r²SCAN gives P_{O} in quartz (SiO2) (P3221) (net spin 0 μB at charge +5 and 1 μB at charge +4) (remark: it has rearranged away from the named sites; an unsure charge correction; such values missed their lab check) a Franck–Condon relaxation energy in charge state +5 after a vertical transition from charge state +4 of 1.62 eV and a Franck–Condon relaxation energy in charge state +4 after a vertical transition from charge state +5 of 2.82 eV. HISS gives Br on O's site in monoclinic HfO2 (P21/c) (on the O site with 3 Hf neighbours at a mean 2.08 Å, net spin 0 μB at charge +3 and 1 μB at charge +2) (remark: it has rearranged away from the named sites; a lower electronic state was found; one charge is never the lowest (negative U); such values missed their lab check) a Franck–Condon relaxation energy in charge state +3 after a vertical transition from charge state +2 of 2.51 eV, a Huang–Rhys factor for lattice relaxation after the charge-state change +2 → +3, evaluated in charge state +3 of 85, an effective mode energy in charge state +3, one-dimensional +3/+2 configuration coordinate of 27 meV, a Franck–Condon relaxation energy in charge state +2 after a vertical transition from charge state +3 of 3.33 eV, a Huang–Rhys factor for lattice relaxation after the charge-state change +3 → +2, evaluated in charge state +2 of 140 and an effective mode energy in charge state +2, one-dimensional +3/+2 configuration coordinate of 22 meV. r²SCAN predicts that the Ag_{Si}–H_{i} complex in Si-I (net spin 1 μB at charge -1 and 0 μB at charge -2) (remark: one charge would lose its carrier to a band; this level is far from its measurements; such values missed their lab check) has a Franck–Condon relaxation energy in charge state -1 after a vertical transition from charge state -2 of 0.09 eV, a Huang–Rhys factor for lattice relaxation after the charge-state change -2 → -1, evaluated in charge state -1 of 4.3, an effective mode energy in charge state -1, one-dimensional -1/-2 configuration coordinate of 20 meV, a Franck–Condon relaxation energy in charge state -2 after a vertical transition from charge state -1 of 0.09 eV, a Huang–Rhys factor for lattice relaxation after the charge-state change -1 → -2, evaluated in charge state -2 of 4.4 and an effective mode energy in charge state -2, one-dimensional -1/-2 configuration coordinate of 20 meV. r²SCAN gives Ru_{i} in wurtzite GaN (P63mc) (net spin 0 μB at charge +2 and 1 μB at charge +1) (remark: one charge is never the lowest (negative U); such values missed their lab check) a Franck–Condon relaxation energy in charge state +2 after a vertical transition from charge state +1 of 0.89 eV, a Huang–Rhys factor for lattice relaxation after the charge-state change +1 → +2, evaluated in charge state +2 of 26, an effective mode energy in charge state +2, one-dimensional +2/+1 configuration coordinate of 31 meV, an effective mode energy in charge state +1, one-dimensional +2/+1 configuration coordinate of 28 meV and a spectral width of the emission at T = 0 K (h⁺ capture, initial q = +1) of 0.44 eV. r²SCAN predicts that the C_{Si}–H_{i} complex in β-Si3N4 (P63/m) (net spin 0 μB at charge -1 and 1 μB at charge -2) (remark: it has rearranged away from the named sites; one charge is never the lowest (negative U); such values missed their lab check) has a Franck–Condon relaxation energy in charge state -1 after a vertical transition from charge state -2 of 1.89 eV. HISS gives Ir_{Ga} in ZnGaInO4 (P2/m) (with its cations ordered, net spin 0 μB at charge +2 and 1 μB at charge +1) (remark: such values missed their lab check) a Franck–Condon relaxation energy in charge state +2 after a vertical transition from charge state +1 of 1.31 eV, a Huang–Rhys factor for lattice relaxation after the charge-state change +1 → +2, evaluated in charge state +2 of 36, an effective mode energy in charge state +2, one-dimensional +2/+1 configuration coordinate of 33 meV, a Franck–Condon relaxation energy in charge state +1 after a vertical transition from charge state +2 of 1.43 eV, a Huang–Rhys factor for lattice relaxation after the charge-state change +2 → +1, evaluated in charge state +1 of 38 and an effective mode energy in charge state +1, one-dimensional +2/+1 configuration coordinate of 34 meV. DD-r²SCAN predicts that Si_{N} in wurtzite AlN (P63mc) (net spin 0 μB at charge +5 and 1 μB at charge +4, in a metastable form at charge +4) (remark: the same atoms are lower as another defect; it has rearranged away from the named sites; one charge is never the lowest (negative U); an unsure charge correction; such values missed their lab check) has a Franck–Condon relaxation energy in charge state +5 after a vertical transition from charge state +4 of 2.21 eV and a Franck–Condon relaxation energy in charge state +4 after a vertical transition from charge state +5 of 1.54 eV. HSE06 predicts that Vac_{Ge} in zinc blende SiGe (an ordered alloy, net spin 0 μB at charge 0 and 1 μB at charge -1) (remark: the same atoms are lower as another defect; the spin is unsure; such values missed their lab check) has a Franck–Condon relaxation energy in charge state 0 after a vertical transition from charge state -1 of 0.16 eV, a Huang–Rhys factor for lattice relaxation after the charge-state change -1 → 0, evaluated in charge state 0 of 14, an effective mode energy in charge state 0, one-dimensional 0/-1 configuration coordinate of 11 meV, a Franck–Condon relaxation energy in charge state -1 after a vertical transition from charge state 0 of 0.20 eV, a Huang–Rhys factor for lattice relaxation after the charge-state change 0 → -1, evaluated in charge state -1 of 17 and an effective mode energy in charge state -1, one-dimensional 0/-1 configuration coordinate of 12 meV.